(100) slab in vacuum with 6 cation layers cleaved from bulk θ-Al2O3 (space group C2/m), indexed to lattice parameters 11.8, 2.9 and 5.6 Å, clean slab with relaxed in-plane lattice vectors, areas of the bulk-truncated slab | HSE06 on r2SCAN+rVV10 geometries (remark: not checked against measurements; the k-mesh can miss a band edge) | depth of the bulk conduction band minimum below the mean vacuum level of the two faces: 1.21 eV
unsupported 8-cation-layer ZrO2 (110) slab cleaved from the monoclinic P21/c phase, +3% equibiaxial strain, adsorbate-free | HSE06 on r2SCAN+rVV10 geometries (remark: not checked against measurements; the k-mesh can miss a band edge) | depth of the bulk conduction band minimum below the mean vacuum level of the two faces: 1.46 eV
unsupported 12-cation-layer Hf0.5Zr0.5O2 (010) slab cleaved from the monoclinic P21/c phase, alternating Hf/Zr atomic layers, clean surfaces | one-shot HSE06 on r2SCAN+rVV10 orbitals and geometries (remark: not checked against measurements; the k-mesh can miss a band edge) | bulk-based electron affinity of the surface with the higher vacuum level: 3.46 eV | bulk-referenced electron affinity (lower-vacuum-level side): 3.38 eV
anatase TiO2 (112) (bulk I41/amd, free-standing slab, 4 cation layers), without adsorbed species | HSE06 on r2SCAN+rVV10 geometries (remark: not checked against measurements; the k-mesh can miss a band edge) | depth of the bulk conduction band minimum below the mean vacuum level of the two faces: 5.25 eV
5-cation-layer CeO2(111) slab (fluorite, Fm-3m) in vacuum, H2O adsorbed on both faces, 7 per 51 Å² on each | one-shot HSE06 on r2SCAN+rVV10 orbitals and geometries (remark: not checked against measurements; some molecules are loosely bound and turn easily; sensitive to the arrangement of H; one-shot gaps come out too wide in this compound; the k-mesh can miss a band edge) | depth of the bulk conduction band minimum below the mean vacuum level of the two faces: 2.10 eV
free-standing (111) slab of polar orthorhombic (Pca21) HfO2 with 8 cation layers, polar c axis, OH⁻ groups added to the positive face and H⁺ ions to the negative face, 1 of each per 45 Å² surface cell | r2SCAN+rVV10 (remark: not checked against measurements; sensitive to the arrangement of H; the k-mesh can miss a band edge) | electron affinity of the P+ face measured from the bulk EC: 2.15 eV | electron affinity from the bulk CBM at the negative polar surface: 1.45 eV
free-standing wurtzite (P6_3mc) GaN(10-10) slab with 8 cation layers, without adsorbed species | r2SCAN+rVV10 (remark: not checked against measurements; the k-mesh can miss a band edge) | depth of the bulk conduction band minimum below the mean vacuum level of the two faces: 3.77 eV
free-standing (110) film of 3 cation layers cut from zinc blende (F-43m) AlN, clean slab, indexed to a 4.4 × 4.4 × 4.4 Å bulk cell | one-shot HSE06 on r2SCAN+rVV10 orbitals and geometries (remark: not checked against measurements; the k-mesh can miss a band edge) | depth of the bulk conduction band minimum below the mean vacuum level of the two faces: 2.39 eV
free-standing GeO2(110) thin film (rutile, P42/mnm, 4 cation layers), 2×1 surface unit cell, area 36 Å², H2O adsorbed on both sides, 4 on each | one-shot HSE06 on r2SCAN+rVV10 orbitals and geometries (remark: not checked against measurements; some molecules are loosely bound and turn easily; sensitive to the arrangement of H; the k-mesh can miss a band edge) | depth of the bulk conduction band minimum below the mean vacuum level of the two faces: 3.55 eV
free-standing β-Ga2O3 (100) slab (C2/m phase) with 6 cation layers, +2% biaxially strained bare slab, indexed to a 12.2 × 3.0 × 5.8 Å cell | one-shot HSE06 on r2SCAN+rVV10 orbitals and geometries (remark: not checked against measurements; the k-mesh can miss a band edge) | depth of the bulk conduction band minimum below the mean vacuum level of the two faces: 4.12 eV
unsupported MgO(210) film (NaCl structure, Fm-3m, 9 cation layers), without adsorbed species | one-shot HSE06 on r2SCAN+rVV10 orbitals and geometries (remark: not checked against measurements; the k-mesh can miss a band edge) | depth of the bulk conduction band minimum below the mean vacuum level of the two faces: -0.18 eV
free-standing SnO2(101) thin film (rutile, P42/mnm, 5 cation layers), without adsorbed species | one-shot HSE06 on r2SCAN+rVV10 orbitals and geometries (remark: not checked against measurements; a one-shot gap may be too wide; the k-mesh can miss a band edge) | average electron affinity (EA) of the top and bottom surfaces: 6.04 eV | calculated VBM–CBM gap (counting any surface states): 2.34 eV